Calculated properties

1. W (No. 223), Cl at a vacancy trap site, lowest in energy of the symmetry-distinct W sites: PBEsol on rescaled r2SCAN geometries (remark: not checked against measurements) log10 of the vacancies per host atom needed to trap half of the Cl (100 °C) -75.6, log10 of the vacancies per host atom needed to trap half of the Cl (400 °C) -42.3, log10 of the vacancies per host atom needed to trap half of the Cl (800 °C) -26.8
2. isolated graphene monolayer, one impact of a neutral 5 eV F atom, incident along the normal, aimed at a point 0.1 Å from the highest C atom, on a line that passes 0.10 Å from C at the top and 1.36 Å from C at the top, slab at 0 K, depths below the host's highest atom, negative above it: r2SCAN molecular dynamics (remark: one trajectory, not a mean) distance from the projectile to its nearest atom (at 1.1 fs) 2.96 Å, distance from the projectile to its nearest atom (at 8.9 fs) 2.32 Å, distance from the projectile to its nearest atom (at 16.7 fs) 1.65 Å, distance from the projectile to its nearest atom (at 24.7 fs) 1.10 Å, distance from the projectile to its nearest atom (at 32.6 fs) 1.68 Å, distance from the projectile to its nearest atom (at 53 fs) 2.94 Å
3. Si–N bond cleavage in Si(CH$_{3}$)(NH$_{2}$)$_{2}$-NHSiH$_{3}$ (SiCN cluster model) by HF$_{2}$⁻ and NH$_{4}$⁺ in aqueous solution, 3 extra explicit H2O, [preassociated etchant] = 1 M, associative alternative to the lowest-energy path found: ωB97M-V/C-PCM//B3LYP-D4 (remark: this method missed its lab check; ωB97M-V's Si-N barriers are far below those from measured etch rates) Gibbs energy barrier at 25 °C (largest rise from the reactants or any minimum reached first) 56.6 kJ/mol
4. Ir/Ir(111), single adatom at a B-type step with alternating Ir and Al edge atoms: r2SCAN+rVV10 (remark: this method missed its lab check on barriers; the adatom is metastable, as it's lower once it enters or rearranges the surface; the added element's arrangement is assumed) Ehrlich-Schwoebel barrier by exchange (descent saddle less terrace saddle) -0.537 eV
5. out-diffusion of boron at the (10$\bar{1}$0) face of ruthenium, initial state: most stable subsurface site down to 2.15 Å, final state: most stable surface site, 1.4 B atoms nm⁻²: BEEF-vdW + harmonic transition-state theory on rescaled rev-vdW-DF2 geometries and vibrations (remark: not checked against measurements; a host atom moved far off its site) log10 of the rate constant in s⁻¹ (200 °C) 4.0, log10 of the rate constant in s⁻¹ (300 °C) 5.6, log10 of the rate constant in s⁻¹ (400 °C) 6.7
6. amorphous In-Ga oxide (In:Ga = 2:1), Ga atom (bonded to 5 O at 1.84 to 2.22 Å), defect-free, quenched sample 6: r2SCAN meta-GGA (remark: such values missed their lab check; a learned potential made the glass) quadrupole coupling C_Q of ⁷¹Ga -25.3 MHz, field-gradient asymmetry η 0.36
7. InAl$_{3}$As$_{4}$ (No. 215), $\mathrm{Sr_{Al}}$, ordered alloy: r2SCAN with HSE06 band edges (remark: a further charge may be stable; this method missed its lab check) highest stable charge 0.00 e, lowest stable charge -1 e
8. alpha-Al2O3 (R-3c), Ge on Al's site next to Ge on Al's site, charge -1, spin 1/2, about C1 symmetry, nucleus: Ge with 6 O at 2.05 to 2.31 Å, part of the defect, 3.43 Å from the atom with the most spin: DD-PBE0 on HSE06 geometries (remark: this charge is never the stable one; the isotropic part lacks core polarization) isotropic ⁷³Ge hyperfine coupling a -4.07 MHz, axial ⁷³Ge hyperfine coupling b (A∥ = a + 2b) -0.06 MHz
9. a-GaZnO (Ga:Zn = 1:2), O atom (bonded to 3 Zn; 3.15 Å from the defect) at interstitial H (charge -1; as H on metal; nearest metals Zn at 1.7 Å, Zn at 1.7 Å, Zn at 2.6 Å, Ga at 2.7 Å and Zn at 2.7 Å): r2SCAN meta-GGA (remark: not checked against measurements; a learned potential made the glass; usually not the lowest form at this charge; without the cell's charged background, about 0.2 eV higher per unit of positive charge; with the core hole its sign may differ) initial-state O 1s binding-energy shift (relative to its element's mean in the defect-free film) -0.42 eV, initial-state O 1s binding-energy shift (relative to the same atom without the defect) -0.16 eV
10. silicon diffusing through bulk rhodium: r2SCAN meta-GGA (remark: this method missed its lab check) energy of the substitutional Si above the most stable state of Si there 0.00 eV, energy of the pair of substitutional Si and a vacancy on Rh sites above the most stable state of Si there 1.71 eV
11. V_Si–H complex near the interface of Si$_{3}$N$_{4}$ on Si(001), depth in Si = 1.2 Å, relative to interface 1: HSE06 hybrid DFT (remark: one site in one model) net spin moment (charge state -2) 1 μB, length of the H atom's shortest bond, to N (charge state -2) 1.022 Å, intrinsic atomic orbital (IAO) charge of the H atom (charge state -2) 0.30 e, largest Hirshfeld spin of one atom, on Si (charge state -2) 0.41 μB
12. wurtzite GaN, $\mathrm{Mg_{Ga}}$-$\mathrm{Mn_{Ga}}$, charge -1, spin 2, about Cs symmetry, nucleus: Mg with 4 N at 2.03 to 2.09 Å, part of the defect, 3.13 Å from the atom with the most spin: PBEsol on HSE06 geometries (remark: the isotropic part lacks core polarization) isotropic ²⁵Mg hyperfine coupling a -0.47 MHz, axial ²⁵Mg hyperfine coupling b (A∥ = a + 2b) -0.14 MHz
13. gaseous Cr(CO)3, name: tricarbonylchromium: binary-encounter-Bethe (BEB) theory on G0W0 levels//ωB97X-D3(BJ) (remark: not checked against measurements; a ground state's spin is unsure) total electron-impact ionization cross section at 8 eV 0.273 Å², total electron-impact ionization cross section at 10 eV 0.914 Å², total electron-impact ionization cross section at 12 eV 1.54 Å², total electron-impact ionization cross section at 15 eV 2.36 Å², total electron-impact ionization cross section at 20 eV 4.75 Å², total electron-impact ionization cross section at 30 eV 8.76 Å²
14. gaseous RhBr(CO)2, name: bromodicarbonylrhodium: binary-encounter-Bethe (BEB) theory on G0W0 levels//ωB97X-D3(BJ) (remark: not checked against measurements) total electron-impact ionization cross section at 70 eV 15.9 Å², total electron-impact ionization cross section at 100 eV 15.7 Å², total electron-impact ionization cross section at 200 eV 12.8 Å², total electron-impact ionization cross section at 500 eV 7.75 Å², total electron-impact ionization cross section at 1000 eV 4.75 Å²
15. reaction CH$_{3}$CCCCH$_{2}$* → CH$_{3}$CC* + CH$_{2}$C* on Al/Rh-terminated RhAl(110) precovered with 4.9 AlCl per nm², slab cell with a surface area of 1.01 nm²: r2SCAN+rVV10//rev-vdW-DF2 (remark: the same calculation in rev-vdW-DF2 missed its lab check on clean surfaces' barriers; an adsorbed state may be short-lived) activation barrier from the adsorbed reactant 1.34 eV
16. isolated W adatom on Ta(110) whose top layer contains Ir at a fraction of 1/4: r2SCAN+rVV10 (remark: the added element's arrangement is assumed) energy change on exchange with a surface atom -0.510 eV
17. α-cristobalite SiO2(101) with 4.9 single silanols per nm², band of the O-H stretch of weakly hydrogen-bonded OH bonded to Si (the lower in wavenumber of 2 such; 2 modes per cell) at the reacting site before the step O-H* + SiMe3(OMe) → O-SiMe2(OMe)* + CH4, 1.6 nm² cell: r2SCAN+rVV10 (remark: not checked against measurements) infrared intensity (per cell, field normal to the surface) 36 km/mol
18. bare tetragonal W2N(001), of the β-Mo2N type, ordered monolayer of the thiol C10H5F17S (R-SH → RS* + ½ H2, R = 1H,1H,2H,2H-perfluorodecyl), 2.73 molecules per nm², 1 per cell: optB88-vdW on rev-vdW-DF2 geometries (remark: this kind of calculation missed its lab check; such changes were mostly too negative; noisy by about 0.05 eV) change in work function on coating 0.69 eV
19. V2N (P-31m), Pd migration by the interstitial mechanism: r2SCAN meta-GGA (remark: not checked against measurements) migration barrier (within the (001) plane) 1.89 eV, migration barrier (in all three dimensions) 3.07 eV, solution energy at the highest saddle (against bulk Pd) 6.97 eV
20. HfZrO$_{4}$ (No. 7), $\mathrm{Al_{Zr}}$-$\mathrm{Ti_{Hf}}$, polar orthorhombic phase, Hf and Zr in alternate (001) planes, charge -2, spin 1/2, about C1 symmetry, nucleus: O with 1 Ti at 2.02 Å and 2 Zr at 2.03 to 2.15 Å, 2.02 Å from the atom with the most spin: HSE06 hybrid DFT isotropic ¹⁷O hyperfine coupling a 3.59 MHz, axial ¹⁷O hyperfine coupling b (A∥ = a + 2b) -0.91 MHz, quadrupole coupling eQVzz/h of ¹⁷O 1.64 MHz, field-gradient asymmetry η 0.62, net spin on the atom (in its Voronoi cell) 0.003 electrons, net s spin on the atom (in its PAW sphere) -0.001 electrons
21. amorphous 2:1:3 indium-gallium-zinc oxide, O atom (of a hydroxyl; neighbours Zn at 2.01 Å (which has 4 O), In at 2.24 Å (4 O); H at 0.977 Å; 0.98 Å from the defect) at interstitial H (charge -1; as a hydroxyl; nearest metals Zn at 2.5 Å, In at 2.7 Å, Zn at 2.7 Å, Zn at 2.8 Å and In at 3.1 Å): HSE06 on r2SCAN geometries (remark: such values missed their lab check; a learned potential made the glass; metals trap two of the electrons, and in HSE06 such forms are almost never as stable as charge +1; includes a lasting rearrangement of the glass) quadrupole coupling C_Q of ¹⁷O -5.64 MHz, field-gradient asymmetry η 0.05
22. amorphous 5:1:6 indium-gallium-zinc oxide, O atom (bonded to 1 In and 3 Zn; 2.73 Å from the defect) at an O vacancy holding two H (charge 0; as two H on metals; the missing O was bonded to 4 Zn; nearest metals Zn at 1.9 Å, Zn at 1.9 Å, Zn at 1.9 Å, Zn at 2.2 Å and Ga at 3.5 Å): r2SCAN meta-GGA (remark: such values missed their lab check; a learned potential made the glass; the sign means little, as η is near 1) quadrupole coupling C_Q of ¹⁷O -2.52 MHz, field-gradient asymmetry η 0.92
23. oxygen interstitial near the heterointerface of an amorphous ZrO$_{2}$ film on amorphous Al$_{2}$O$_{3}$, a-ZrO$_{2}$ side, 2.7 Å from interface 1, nearest neighbors 1 Al and 1 O (q = +2), 3 Al (q = -2): HISS (remark: one site in one model; includes a wider rearrangement of the stack; the defect moves or rebonds away from this site; its depth differs with its charge; the same calculation in HSE06 missed its lab check) effective correlation energy U (charge +1) 0.74 eV
24. B1 MgO, $\mathrm{Sc_{Mg}}$-$\mathrm{Sc_{Mg}}$, charge +1, spin 1/2, about D2h symmetry: r2SCAN on HSE06 geometries net spin on all the Mg atoms 0.03 electrons, net spin on all the O atoms 0.18 electrons, net spin on all the Sc atoms 0.79 electrons